Computed values

compound & symmetry & case & method & remark & result \\
\hline
Rh2WO6 & Pbcn & - & r2SCAN+U & - & calculated least direct gap 0.99 eV \\
CaAgO2 & Cmce & - & r2SCAN & - & density 5.57 g/cm³; energy above competing phases -11 meV/atom; cohesive energy 4.39 eV/atom \\
NbW3 & Pm-3n & (210) surface & r2SCAN & - & surface energy 3.11 J/m2 \\
O$_4$SeZr & No. 62 & - & r2SCAN & without LO-TO splitting & highest zone-center phonon 958 cm-1 \\